The band of the bend of SiH bonded to B and two Si (mixed with the rock of BH2 bonded to two Si; the higher in wavenumber of 2 such; one mode per cell) at the reacting site after the step BH3(g) + H* → BH2* + H2(g) (at a surface Si atom) on Si(001)-2x1 with a chemisorbed H layer (2.4 nm² surface cell) was studied in r2SCAN+rVV10 (remark: the product may have lower forms), where its band position (harmonic approximation) equals 629 cm-1 and its harmonic frequency with H replaced by D equals 489 cm-1. Within r2SCAN+rVV10, the band of the rock of CH3 bonded to N (mixed with the symmetric N-C stretch of CH3 bonded to N; the 5th highest in wavenumber of 5 such; one mode per cell) at the reacting site after the step O-H* + SiMe2(NMe2)2 → O-SiMe(NMe2)2* + CH4 on SiO2(101) (α-cristobalite, 4.9 single silanols/nm²) (1.6 nm² surface cell) (remark: such values missed their lab check in r2SCAN+rVV10; the product may have lower forms) is found to have a band position (harmonic approximation) of 1020 cm-1 and a harmonic frequency with H replaced by D of 856 cm-1.